Simulation summary

the gas-phase reaction Zr(NHMe)(OMe)3 → ZrH(OMe)3 + HN=CH2 by ωB97M(2)//PBE0-D3(BJ) (remark: not checked against measurements; the saddle lies below the separated products) → Δ‡H at 298 K (one step) 172.0 kJ/mol
the gas-phase oxidative addition Rh(hfac)(CO)2 + H2 → RhH2(hfac)(CO)2, hfac: hexafluoroacetylacetonate by r2SCAN-D4//ωB97X-D3(BJ) (remark: the same calculation in ωB97M-V missed its lab check on activation energies) → H(TS) − H(separated reactants) at 298 K on the singlet (S = 0) surface 84.1 kJ/mol
gas-phase reaction MoH2Cp2 + HOSiH2OSiH2OH → MoH(OSiH2OSiH2OH)Cp2 + H2, path: proton relay through the neighboring OH; second reactant: a molecular model of a pair of neighbouring silanols; surface modeled: silica by PBE0-D3(BJ)//ωB97X-D3(BJ) (remark: not checked against measurements; the direct proton transfer may be lower) → H(TS) − H(separated reactants) at 298 K on the singlet (S = 0) surface 150.9 kJ/mol
gas-phase reaction TeH(nPr) → Te + C3H8 by ωB97M(2)//PBE0-D3(BJ) (remark: not checked against measurements; the products need a change of spin) → Δ‡H at 298 K (one step) 160.4 kJ/mol
gas-phase reaction GeCl4 + NH3 → GeCl3(NH2) + HCl by PBE0-D3(BJ) (remark: not checked against measurements; the barrier from the reactants' complex may be much higher) → ΔH^‡ at 298 K for one step, referenced to isolated reactants 58.5 kJ/mol, entropy of activation at 298 K and 1 bar (elementary step, from separated reactants) -141 J/(mol K)
the gas-phase reaction La(NMe2)3 + H2O → La(NMe2)2(OH) + HNMe2 by PBE0-D3(BJ)//ωB97M-V (remark: not checked against measurements; the saddle lies below the separated products; the reactants first form a complex; a lower saddle may have been missed; the barrier from the reactants' complex may be much higher) → ΔH^‡ at 298 K for one step, referenced to isolated reactants -77.0 kJ/mol
gas-phase reaction SiBr2(CH3)2 → SiBr(CH2)(CH3) + HBr by ωB97M(2)//PBE0-D3(BJ) (remark: the same calculation in ωB97M-V missed its lab check on main-group barriers; the saddle lies below the separated products) → one-step enthalpy of activation, 298 K 318.7 kJ/mol
gas-phase protolysis Rh(cod)Cp + HCOOH → Rh(HCOO)(cod) + CpH, cod: 1,5-cyclooctadiene by r2SCAN-D4//ωB97X-D3(BJ) (remark: the same calculation in ωB97M-V missed its lab check on activation energies; part of the path wasn't followed, so the barrier may be higher) → H(TS) − H(separated reactants) at 298 K on the singlet (S = 0) surface 71.8 kJ/mol
gas-phase protolysis Cu(acac)2 + HCl → Cu(acac)Cl + Hacac, Hacac: acetylacetone (enol), acac: acetylacetonate by PBE0-D3(BJ)//ωB97X-D3(BJ) (remark: the same calculation in ωB97M-V missed its lab check on activation energies) → enthalpy of the doublet transition state relative to the separated reactants at 298 K 22.7 kJ/mol
gas-phase reaction BH2F → BF + H2 by ωB97M-V//PBE0-D3(BJ) (remark: this method missed its lab check on main-group barriers) → one-step enthalpy of activation, 298 K 396.0 kJ/mol
gas-phase oxidative addition Rh(C2H4)Cp + CH3OH → RhH(C2H4)(CH3O)Cp by r2SCAN-D4//ωB97X-D3(BJ) (remark: the same calculation in ωB97M-V missed its lab check on activation energies) → H(TS) − H(separated reactants) at 298 K on the singlet (S = 0) surface -13.4 kJ/mol
gas-phase reaction BiH2Ph → BiH + C6H6 by ωB97M-V//PBE0-D3(BJ) (remark: not checked against measurements; the products need a change of spin) → Δ‡H at 298 K (one step) 125.1 kJ/mol, one-step free-energy barrier, ΔG‡, at T = 298 K and p = 1 bar 128 kJ/mol, one-step free-energy barrier, ΔG‡, at T = 500 K and p = 1 bar 129 kJ/mol, one-step free-energy barrier, ΔG‡, at T = 700 K and p = 1 bar 130 kJ/mol
protonolysis reaction Rh(CH2CHCH2)3(g) + HCl(g) → Rh(CH2CHCH2)2Cl(g) + CH3CHCH2(g) by ωB97M-V//ωB97X-D3(BJ) (remark: this method missed its lab check on activation energies) → H(TS) − H(separated reactants) at 298 K on the singlet (S = 0) surface 41.3 kJ/mol
gas-phase silylation Al(CH3CH(CH3)O)(CH3)2 + SiH4 → Al(SiH3)(CH3)2 + CH3CH(CH3)OH by PBE0-D3(BJ)//ωB97X-D3(BJ) (remark: not checked against measurements; the saddle lies below the separated products) → H(TS) − H(separated reactants) at 298 K on the singlet (S = 0) surface 96.3 kJ/mol
gas-phase reaction Al(CH3)BrCl → AlCl + CH3Br by ωB97M-V//PBE0-D3(BJ) (remark: this method missed its lab check on main-group barriers; the program warned about an electronic state) → one-step enthalpy of activation, 298 K 419.0 kJ/mol
gas-phase abstraction Ni(dmap)2 + OH → Ni(CH3N(CH3)CH2CH(CH2)O)(dmap) + H2O, dmap: 1-dimethylamino-2-propoxide by PBE0-D3(BJ)//ωB97X-D3(BJ) (remark: the same calculation in ωB97M-V missed its lab check on activation energies) → enthalpy of the doublet transition state relative to the separated reactants at 298 K -33.9 kJ/mol
the gas-phase reaction SbH2(vinyl) → SbH + C2H4 by CCSD(T)//PBE0-D3(BJ) (remark: not checked against measurements; the products need a change of spin) → Δ‡H at 298 K (one step) 139.2 kJ/mol
homogeneous gas reaction WOCl4 + NH3 → W(NH2)(OH)Cl4 (addition route) by CCSD(T)//ωB97X-D3(BJ) (remark: not checked against measurements; its basis overbinds saddles with such heavy atoms, so the barrier is probably too low) → H(TS) − H(separated reactants) at 298 K on the singlet (S = 0) surface 127.1 kJ/mol
gas-phase reaction SiCl(CH3)3 + C6H5OH → Si(CH3)3(OC6H5) + HCl, second reactant: a molecular model of a phenolic hydroxyl; surface modeled: an oxidised carbon mask, or a resist by ωB97M-V//ωB97X-D3(BJ) (remark: not checked against measurements) → H(TS) − H(separated reactants) at 298 K on the singlet (S = 0) surface 103.9 kJ/mol
gas-phase reaction AlMeCl2 + H2O → AlCl2(OH) + CH4 by r2SCAN-D4//PBE0-D3(BJ) (remark: not checked against measurements; the reactants first form a complex; the barrier from the reactants' complex may be much higher) → ΔH^‡ at 298 K for one step, referenced to isolated reactants -30.0 kJ/mol
gas-phase reaction InCp + H2O → In(OH) + CpH by PBE0-D3(BJ) (remark: not checked against measurements; the saddle lies below the separated products; the barrier from the reactants' complex may be much higher) → ΔH^‡ at 298 K for one step, referenced to isolated reactants 55.7 kJ/mol, entropy of activation at 298 K and 1 bar (elementary step, from separated reactants) -128 J/(mol K)
reaction of HfF4 with SiH2Cl2 to form Hf(SiHCl2)F3 and HF in the gas phase by PBE0-D3(BJ)//ωB97X-D3(BJ) (remark: not checked against measurements; the saddle lies below the separated products) → H(TS) − H(separated reactants) at 298 K on the singlet (S = 0) surface 185.9 kJ/mol
the gas-phase reaction ZnEt2 → ZnHEt + C2H4 by r2SCAN-D4//PBE0-D3(BJ) (remark: not checked against measurements) → Δ‡H at 298 K (one step) 169.8 kJ/mol
the gas-phase abstraction Ir(EtCp)(cod) + H → Ir(cyclo[CH2CH2CHCHCH2CHCHCH])(EtCp) + H2, cod: 1,5-cyclooctadiene by ωB97M-V//ωB97X-D3(BJ) (remark: this method missed its lab check on activation energies) → enthalpy of the doublet transition state relative to the separated reactants at 298 K 15.3 kJ/mol